Computed values

Within PET-OMat-S (machine-learned potential), Ag₂HgGeS₃Se (space group Cm, no. 8) is found to have an E_f of -0.22 eV atom⁻¹. Sr₄In₂Au₆Sn₃Ge₅ (space group Fmm2, no. 42) was studied in PET-OMAD-S (machine-learned potential), where its E_f equals -0.51 eV atom⁻¹. Li₂TlAsSe₂S₂ (space group Fmm2, no. 42) was studied in r2SCAN meta-GGA, where its E_f equals -0.73 eV atom⁻¹. Co₂Pt₂NiAl (space group C2/m, no. 12) was studied in DFT (PBEsol), where its E_f equals -0.30 eV atom⁻¹. Within MACE-MPA-0 (machine-learned potential), BaSrSnBiO₆ (space group F4̄3m, no. 216) is found to have an E_f of -2.11 eV atom⁻¹. BaCa₃Au₂O₄Cl₂ (space group Pm, no. 6) was studied in HSE06 hybrid DFT, where its E_f equals -2.16 eV atom⁻¹. Within DFT (PBEsol), NaAgC₂ (space group P4/mmm, no. 123) is found to have an E_f of 0.48 eV atom⁻¹. MgAl₂Se₂Te₂ (space group C2, no. 5) was studied in HSE06 hybrid DFT, where its E_f equals -0.92 eV atom⁻¹. Within HSE06 hybrid DFT, arsenopyrite-type RhP2 (space group P21/c) (remark: doubtful: it includes the strain energy of another functional's geometry) is found to have an E_f of -0.86 eV atom⁻¹. LaZnSi (space group P6̄m2, no. 187) was studied in AM05 (remark: doubtful: it includes the strain energy of another functional's geometry), where its E_f equals -0.59 eV atom⁻¹. MgHg₂Te₃ (space group Cmc2₁, no. 36) was studied in DFT (PBEsol), where its E_f equals -0.36 eV atom⁻¹. Within r2SCAN meta-GGA, LaTiO₃ (space group C2/m, no. 12) is found to have an E_f of -3.46 eV atom⁻¹. When Co2Si (Pnma) is measured, the formation enthalpy is -27.6 kcal/mol (Co2Si type, orthorhombic). Within HSE06 hybrid DFT, α-Co₂Si (remark: doubtful: it includes the strain energy of another functional's geometry) is found to have an E_f of -0.24 eV atom⁻¹. As measured, Li2S (Fm-3m) has a formation enthalpy of -446.6 kJ/mol (298 K). Within PBEsol+D3(BJ), antifluorite Li₂S (space group Fm3̄m, no. 225) is found to have an E_f of -1.46 eV atom⁻¹. Np2TaRh9 (space group P-3m1) was studied in MACE-MPA-0 (machine-learned potential), where its E_f equals -0.45 eV atom⁻¹. Within MS1, La₄Co₂Zn₃ (space group P2/m, no. 10) (remark: doubtful: it includes the strain energy of another functional's geometry) is found to have an E_f of -0.20 eV atom⁻¹. Within r2SCAN+D3(BJ), BaAsF (space group Cmcm, no. 63) (remark: doubtful: it includes the strain energy of another functional's geometry) is found to have an E_f of -2.64 eV atom⁻¹. Within r2SCAN meta-GGA, LaY2PS2 (space group P1) is found to have an E_f of -2.22 eV atom⁻¹. CsPbBiCl₆ (space group P312, no. 149) was studied in PET-OMat-S (machine-learned potential), where its E_f equals -1.51 eV atom⁻¹. Within HSE06 hybrid DFT, Sr₄Pt₂Cd₆AlGa₇ (space group I4̄2m, no. 121) is found to have an E_f of -0.40 eV atom⁻¹. Within r2SCAN meta-GGA, Hf₇C₂N₅ (space group I4/mmm, no. 139) is found to have an E_f of -1.72 eV atom⁻¹. ZrPd₄Zn₅ (space group P4/mmm, no. 123) was studied in MACE-MPA-0 (machine-learned potential), where its E_f equals -0.51 eV atom⁻¹. Within PET-MAD-S 1.6 (machine-learned potential), BaCaZn (space group C2/m) is found to have an E_f of -0.12 eV atom⁻¹. SrLa4 (space group I4/mmm) was studied in r2SCAN+D3(BJ)+SOC (remark: doubtful: it includes the strain energy of another functional's geometry), where its E_f equals 0.06 eV atom⁻¹. TaH₂ (space group Fm3̄m, no. 225) was studied in HSE06 hybrid DFT (remark: doubtful: it includes the strain energy of another functional's geometry), where its E_f equals -0.13 eV atom⁻¹. Ag4Sn (space group I4/m) was studied in SevenNet-l3i5 (machine-learned potential), where its E_f equals -0.02 eV atom⁻¹. SrTa₂O₆ (space group P3̄1m, no. 162) was studied in r2SCAN meta-GGA, where its E_f equals -3.26 eV atom⁻¹. BaCaBiBr (space group R-3m) was studied in PET-MAD-S 1.6 (machine-learned potential), where its E_f equals -1.73 eV atom⁻¹. Ta₅MoN₆ (space group P6̄, no. 174) was studied in r2SCAN+SOC, where its E_f equals -1.14 eV atom⁻¹. Within r2SCAN meta-GGA, MgRuIrGe (space group F4̄3m, no. 216) is found to have an E_f of -0.36 eV atom⁻¹. Within r2SCAN+rVV10, Sn2O3 (space group R-3) is found to have an E_f of -1.70 eV atom⁻¹. Within r2SCAN meta-GGA, Pb₂SSe (space group I4₁/amd, no. 141) is found to have an E_f of -0.68 eV atom⁻¹.